α-quartz germania (P3_121) by PBE => enthalpy of formation -1.50 eV per atom; vs experimental value: formation enthalpy -552.3 kJ/mol, or -1.908 eV/atom (hexagonal, 298 K)
TlAg3 (Fm-3m) by PBEsol => enthalpy of formation 0.10 eV per atom
ScSbTe3 (P2/m) by r2SCAN+rVV10 (remark: doubtful: it includes the strain energy of another functional's geometry) => enthalpy of formation -0.76 eV per atom
Ba2CaHf2ZrO9 (Amm2) by PBE => enthalpy of formation -3.31 eV per atom
D019 Mg3Sn by PBEsol => enthalpy of formation -0.14 eV per atom
CsLaNF (R3m) by PBE+D3(BJ) (remark: doubtful: it includes the strain energy of another functional's geometry) => enthalpy of formation -1.89 eV per atom
FeCo3 (P2/m) by LDA (remark: doubtful: it includes the strain energy of another functional's geometry) => enthalpy of formation 0.04 eV per atom
ordered In0.5Ga0.5Se (Pmn2_1), two-dimensional crystal, 1 layer by PBE+D3(BJ) => enthalpy of formation -0.44 eV per atom
BaCoNiAs2 (I-4m2) by PET-OMat-S (machine-learned potential) => enthalpy of formation -0.62 eV per atom
TaNb2Ru9 (P-3m1) by PBEsol => enthalpy of formation -0.14 eV per atom
CdSnO2 (Cm) by PBE => enthalpy of formation -1.12 eV per atom
In4Ga4As6SbP (Pm) by PBEsol => enthalpy of formation -0.19 eV per atom
Ga3ScAl2N6 (P31m) by MACE-MPA-0+D3(BJ) (machine-learned potential) => enthalpy of formation -1.11 eV per atom
Al6P4SbAs (Cm) by LAK (remark: doubtful: it includes the strain energy of another functional's geometry) => enthalpy of formation -0.60 eV per atom
rock-salt ZrN (Fm-3m) by PBE (remark: doubtful: it includes the strain energy of another functional's geometry) => enthalpy of formation -1.83 eV per atom; vs experimental value: formation enthalpy -87 kcal/mol, or -1.89 eV/atom (298 K)
Nb3CN2 (P-6m2) by r2SCAN+D3(BJ) (remark: doubtful: it includes the strain energy of another functional's geometry) => enthalpy of formation -1.04 eV per atom